Calculated properties

Q: What does PBE give for Sb substituting for Te (site 2 of 3) in Pb6SeTe5 [P-1] (1 in 10)?
A: The substitution energy is 1.3 eV.

Task: estimate the PBE result for vanadium on the Ti site in TiHfSi₂ [Pmc2₁] (1 of 8 replaced).
Answer: substitution energy 1.0 eV